First-principles data

* Si(111), with one H on each top Si atom, after adsorbing 1.7 HF per nm², 1.15 nm² cell: r2SCAN+rVV10 (remark: a rebuilt layer, which a real surface needn't reach; this method missed its lab check on level shifts) slab VBM vs. vacuum -5.21 eV, lowest unoccupied state of the slab, referenced to the vacuum level -3.85 eV
* (0001) face of alpha-quartz SiO2 bearing 9.7 fluorine atoms per square nanometer, etch step (*O)2SiF2 + HF(g) + NH3(g) → (*O)SiF3 + *OH + NH3(g) (HF breaking the Si-O back bond, with NH3 as the proton's relay), 1.44 nm² surface cell: r2SCAN+rVV10 (remark: one edge is a state of the slab's back) position of the slab's highest filled level prior to reaction, with the vacuum level set to zero -9.37 eV, LUMO level of the slab before the etch step (E_vac = 0) -2.79 eV, highest occupied energy level of the slab relative to vacuum after the reaction step and removal of any gaseous product -9.41 eV, lowest unoccupied energy level of the slab relative to vacuum after the reaction step and removal of any gaseous product -2.85 eV